YScO3 in Pnma (-1% uniaxial strain along [001]) was studied in GW (G0W0 from r2SCAN), where its calculated minimum vertical band gap equals 6.937 eV and its median optical excitation energy equals 10.91 eV.
As measured, BaTiO3 (Pm-3m) at ambient pressure has a band gap of 3.41 eV (thermal gap from high-temperature equilibrium conductivity (above 600 C), conductivity minimum vs PO2). cubic BaTiO3 in Pm-3m, no. 221 (pressure: 12 GPa) was studied in GW (G0W0 from PBEsol), where its calculated minimum vertical band gap equals 3.387 eV.
Sc2SeTe2 in R3m, no. 160 ((0001) in-plane biaxial strain of +2.4%, no out-of-plane cell relaxation) was studied in HSE06, where its calculated minimum vertical band gap equals 1.910 eV.
Li10Zn4O9 in P42/nmc, no. 137 ((001) biaxial strain, ε = +1%) was studied in HSE06, where its calculated minimum vertical band gap equals 4.086 eV, its direction-averaged hole mass mh (harmonic mean) equals 1.857 m_e, its elastic strain energy equals 1.153 meV per atom and its mean in-plane stress σ∥ (positive = tensile) equals 1.943 GPa.
CdHgSe2 in I-42d, no. 122 was studied in B1WC, where its calculated minimum vertical band gap equals 0.599 eV.
Within HSE06, RbPbBr3 in R-3c, no. 167 is found to have a calculated minimum vertical band gap of 2.848 eV and a direction-averaged hole mass mh (harmonic mean) of 0.268 m_e.
Pb5HgS6 in C2/m (-1.6% biaxial strain in the (001) plane) was studied in PBEsol, where its calculated minimum vertical band gap equals 0.581 eV.
monoclinic benzene (C6H6) in P21/c, no. 14 (pressure: 1 GPa) was studied in GLLB-SC, where its calculated minimum vertical band gap equals 6.426 eV.